MgCuZn2O4 (space group Cm) by PBEsol -> average distance from the Cu site to its 4 nearest neighbors 1.970 Å
CdCuW2O8 (space group P2) by PBE -> average distance from the Cu site to its 4 nearest neighbors 2.060 Å
CuZnO2 (space group Cm) by PBE -> average distance from the Cu site to its 4 nearest neighbors 1.989 Å